1. amorphous InGaZnO4 of low density (5.24 g/cm³), Zn atom (bonded to 4 O; 2.73 Å from the defect) at interstitial H (charge +1; as a hydroxyl; nearest metals In at 2.6 Å, Zn at 2.7 Å, Zn at 2.7 Å, Zn at 2.7 Å and Ga at 3.3 Å): LAK on r²SCAN geometries (remark: such values missed their lab check; a learned potential made the glass) nuclear quadrupole coupling constant C_Q of ⁶⁷Zn 33.0 MHz
2. bare Mo(110), reaction MoO2Cl2 → MoOCl2* + O* at a full inhibitor layer of CF3COOH (bound by CF3COOH → C2OF3* + O* + ½ H2; 3.9 per nm²), 1.54 nm² cell, gas at 10 Pa: transition-state theory on optB88-vdW//r²SCAN+rVV10 (remark: not checked against measurements; its electronic state is in doubt; with estimated vibrations) activation energy for reaction out of the adsorbed state from the Arrhenius equation at 400 °C 0.37 eV, common logarithm of the forward reaction rate coefficient (per second, from the adsorbed state) at 400 °C 10.5, log10(k_−1/s⁻¹) for the reverse step at 400 °C 12.2, log10 of the forward rate per site in s⁻¹ at 400 °C, ignoring the reverse reaction 4.2
3. bare Ru(0001), N atom (bonded to 2 C and Hf, and to Ru of the surface; one of 3 alike) of intact adsorbed Hf(NMe2)4, coverage 0.99 per nm²: PBEsol ΔSCF on r²SCAN+rVV10 geometries (remark: its lab check passed, but had no case like this) Fermi-referenced N 1s XPS binding energy calibrated to a single measured peak 398.82 eV
4. CH3CH(CH2)CH3 detachment step on Al–Co-terminated CoAl(110) (AlCp(CH3CH(CH2)CH3)2* → AlCp(CH3CH(CH2)CH3)* + CH3CH(CH2)CH3*): harmonic transition-state theory on r²SCAN+rVV10//rev-vdW-DF2 (remark: the same calculation in rev-vdW-DF2 missed its lab check on barriers; the slab's lower magnetic state isn't used) log10 of the rate constant of the forward reaction in s⁻¹ at 200 °C 8.4, log10 of the rate constant of the forward reaction in s⁻¹ at 300 °C 9.2, log10 of the rate constant of the forward reaction in s⁻¹ at 400 °C 9.7, log₁₀ of the surface reaction probability per collision from the gas phase at 300 °C 0.0
5. atomic N adsorbed on amorphous SiO2 with 4.1 F per nm², surface coverage 0.69 /nm²: rev-vdW-DF2//r²SCAN+rVV10 (remark: not checked against measurements; distant slab atoms move, so it may depend on the cell's size; one small patch, and a learned potential made the glass; the surface is metastable, as it has a lower form; a bond of the surface opens) E_slab+ads − E_slab − E_ads,free -1.15 eV, E_ads (vs. ½ N2) 4.01 eV
6. gaseous Ge(NHMe)4, name: tetrakis(methylamino)germane: binary-encounter-Bethe (BEB) theory on Hartree-Fock orbitals with an ωB97M-V threshold (remark: not checked against measurements) electron-impact total ionization cross section (TICS) at 70 eV 24.0 Å², electron-impact total ionization cross section (TICS) at 100 eV 23.5 Å², electron-impact total ionization cross section (TICS) at 200 eV 18.7 Å², electron-impact total ionization cross section (TICS) at 500 eV 11.0 Å², electron-impact total ionization cross section (TICS) at 1000 eV 6.65 Å²
7. bare amorphous HfO2, etch step CF4(g) → CF3 (on 1 O) + F (on 1 Hf) (CF4 breaking its C-F bond), 1.19 nm² cell: transition-state theory on r²SCAN+rVV10 (remark: not checked against measurements; one patch of a glass that a learned potential made) log10 of the gas-surface reaction rate per open site in s⁻¹ at 1 Torr and 25 °C, gas phase as the initial state -18.3, log10 of the gas-surface reaction rate per open site in s⁻¹ at 1 Torr and 250 °C, gas phase as the initial state -9.5, log10 of the gas-surface reaction rate per open site in s⁻¹ at 1 Torr and 600 °C, gas phase as the initial state -4.6, log10 of the rate constant (s⁻¹) from the adsorbed state at 25 °C -15.5, log10 of the rate constant (s⁻¹) from the adsorbed state at 250 °C -3.6, log10 of the rate constant (s⁻¹) from the adsorbed state at 600 °C 2.8
8. gas-phase dissociative ionization e⁻ + SnH3(OMe) → SnH3 + OCH3⁺ (rearranged) + 2 e⁻: B2GP-PLYP-D3(BJ)//ωB97X-D3(BJ) (remark: not checked against measurements) thermochemical threshold E_th(0 K) 10.48 eV
9. Mn substitutional at the Zr site of freestanding single-layer 1T-ZrSe2: HSE06 thermodynamically stable charge state with the Fermi level at mid-gap -1 e, maximum stable defect charge q_max 0.00 e, lowest stable charge state -2 e
10. Mo-substitutional Sc in freestanding ML 2H-MoS2: dielectric-dependent range-separated hybrid r²SCAN (remark: such values missed their lab check) (+/0) CTL above the VBM 0.27 eV, (+/0) CTL below the CBM 2.48 eV, absolute (+1/0) transition level (vacuum level = 0) -6.38 eV, (0/-) CTL above the VBM 1.29 eV, (0/-) CTL below the CBM 1.46 eV, absolute (0/-1) transition level (vacuum level = 0) -5.36 eV
11. a-Al2O3 slab with 7.2 surface OH per nm², reaction O-H* + MoCl5 → O-MoCl4* + HCl at a full inhibitor layer of bis(dimethylamino)dimethylsilane (bound by SiMe2(NMe2)2 + H* → SiC4H12N* + C2H7N; 1.8 per nm²), less one molecule per cell,, 10 Pa gas pressure, 1.11 nm² cell: transition-state theory on HSE06-D3(BJ)//r²SCAN+rVV10 (remark: not checked against measurements; one patch of a glass that a learned potential made; the slab has a lower form; with estimated vibrations) log10(r_net / s⁻¹) per site at 250 °C, competing reactions neglected 4.1, log10(r_net / s⁻¹) per site at 400 °C, competing reactions neglected 4.1, log10(r_net / s⁻¹) per site at 550 °C, competing reactions neglected 4.0
12. Rh (space group Fm-3m), Sb on Rh's site at the top of the slip by 1/6[11-2] on (111): RPBE on r²SCAN geometries (remark: not checked against measurements) ΔE_seg (site adjacent to the fault plane, nearest position, negative = segregation favored) -0.188 eV
13. surface reaction MoO2(NH)Br(ads) + H(ads) → MoO2(NH)(ads) + HBr(ads) on Mo/N-terminated β-Mo2N(001): harmonic transition-state theory on RPBE//rev-vdW-DF2 (remark: only an estimate, as no saddle converged) lg(k_rev/s⁻¹) at 300 °C, site-normalised, unit coverages 6.2
14. gaseous WCl: PBE0-D3(BJ) energy of the broken-symmetry quartet relative to the sextet 80.3 kJ/mol
15. orthorhombic V2B3 (space group Cmcm, No. 63): LAK (remark: not checked against measurements) specific Sharvin conductance, (001) plane 0.862 ×10¹⁵ S/m², specific Sharvin conductance, (100) plane 0.751 ×10¹⁵ S/m², specific Sharvin conductance, (010) plane 0.618 ×10¹⁵ S/m², specific Sharvin conductance, (110) plane 0.748 ×10¹⁵ S/m², specific Sharvin conductance, (101) plane 0.769 ×10¹⁵ S/m², specific Sharvin conductance, (011) plane 0.858 ×10¹⁵ S/m²
16. zinc-blende SiGe (space group F-43m), interstitial Ge, an ordered alloy, charge +1, spin 1/2, about Cs symmetry, nucleus: Si with 4 Ge at 2.40 to 2.41 Å, 4.58 Å from the atom with the most spin, mean of 2 alike: PBEsol on HSE06 geometries (remark: this charge is never the stable one; the isotropic part lacks core polarization) ²⁹Si isotropic hyperfine coupling constant -58.9 MHz, ²⁹Si dipolar hyperfine coupling T (A∥ = a_iso + 2T) -1.89 MHz